HSE06 gives a V_O–2F complex near the a-Al2O3/bixbyite In2O3(001) interface (at a depth of 1.9 Å in amorphous Al2O3 from interface 1) (remark: one site in one model; includes a wider rearrangement of the stack; a lower structure may be missing; not checked against measurements) a binding energy (positive if bound) relative to 2 separate atoms of interstitial F 5.2 Å into the amorphous Al2O3 (Fermi level at the VBM of bixbyite In2O3) of 1.19 eV.